Calculated properties

We ran r²SCAN+rVV10 on the As5Mg2Sn2Tl (201) surface (P-4, #81) (remark: may be polar) and found that its surface energy γ is 0.78 J/m². When the CaFe4P2 (110) surface (P42/mnm, #136) is calculated with r²SCAN, the surface energy γ is 1.45 J/m². We ran r²SCAN on the AgCd2S2Se2Tl (113) surface (Fmm2, #42) and found that its surface energy γ is 0.40 J/m². We ran r²SCAN on the Ba3GaO (100) surface (Pm-3m, #221) and found that its surface energy γ is 0.43 J/m². We ran r²SCAN on the O8SbZr3 (20-1) surface (P1, #1) (remark: may be polar) and found that its surface energy γ is 1.10 J/m². When the ordered Hf0.5Ti0.5W2 (331) surface (F-43m, #216) is calculated with r²SCAN, the surface energy γ is 3.35 J/m². When the Ca2O7SrTi2 (100) surface (Cmc21, #36) is calculated with r²SCAN, the surface energy γ is 0.96 J/m². When the Bi2Se (0001) surface (P-3m1, #164) is calculated with r²SCAN+rVV10, the surface energy γ is 0.15 J/m². When the (100) surface of Ga3Al5Sb8 (P-4) is calculated with r²SCAN+rVV10, the surface energy γ is 0.92 J/m². When the Ca2N3P (101) surface (Cmce, #64) is calculated with r²SCAN, the surface energy γ is 1.07 J/m². When the MoO3Sc (010) surface (Pnma, #62) is calculated with r²SCAN (remark: perhaps lowered by a distortion), the surface energy γ is 1.52 J/m². We ran r²SCAN on the half-Heusler InLiSn (110) surface and found that its surface energy γ is 0.55 J/m². When the Al16As31Ga15Ge2 (10-17) surface (R3m, #160) is calculated with r²SCAN, the surface energy γ is 1.05 J/m². When the InOs3Sc4 (120) surface (Cmmm, #65) is calculated with r²SCAN, the surface energy γ is 1.92 J/m². When the CoNi4Sc2Sn5Zr3 (11-2) surface (C2, #5) is calculated with r²SCAN, the surface energy γ is 1.65 J/m². When the C6Hf5Ti (131) surface (C2/m, #12) is calculated with r²SCAN, the surface energy γ is 1.83 J/m². We ran r²SCAN+rVV10 on the (21-30) surface of wurtzite InSb (P63mc) and found that its surface energy γ is 0.50 J/m². We ran r²SCAN+rVV10 on the Cs4Se3Zn (001) surface (P21/m, #11) and found that its surface energy γ is 0.18 J/m². We ran r²SCAN on the (0001) surface of Ge2TeSe (R3m) and found that its surface energy γ is 0.04 J/m². We ran r²SCAN+rVV10 on the Al3SbTe6 (20-21) surface (P-31c, #163) and found that its surface energy γ is 0.28 J/m². We ran r²SCAN on the Br24Li6SbSn8 (100) surface (C2/c, #15) and found that its surface energy γ is 0.05 J/m². We ran r²SCAN on the O13Sn5ZnZr (601) surface (C2/m, #12) and found that its surface energy γ is 1.37 J/m². When the IrNi5Te4 (001) surface (Pm, #6) (no spin) is calculated with r²SCAN, the surface energy γ is 0.30 J/m². When the Pd5Rh (01-11) surface (P-3m1, #164) is calculated with r²SCAN, the surface energy γ is 1.73 J/m². When the CsF3GaH2N (010) surface (P212121, #19) is calculated with r²SCAN, the surface energy γ is 0.16 J/m². We ran r²SCAN on the BiCaLaO6Sr (11-2) surface (Pc, #7) (remark: may be polar) and found that its surface energy γ is 1.16 J/m². When the (001) surface of SiOTe (P21/c) is calculated with r²SCAN+rVV10, the surface energy γ is 0.11 J/m². We ran r²SCAN on the (100) surface of monazite-type LaAsO4 (P21/c) and found that its surface energy γ is 0.65 J/m². We ran r²SCAN on the CCoGe2Ta3 (110) surface (Fd-3m, #227) and found that its surface energy γ is 1.93 J/m². When the Ge2Ir2OsTi2 (331) surface (F-43m, #216) is calculated with r²SCAN (remark: may be polar), the surface energy γ is 2.14 J/m². We ran r²SCAN on the Cs2I6Si (110) surface (Fm-3m, #225) and found that its surface energy γ is 0.10 J/m². We ran r²SCAN on the B15Cu15InLiS32 (011) surface (P1, #1) and found that its surface energy γ is 0.40 J/m².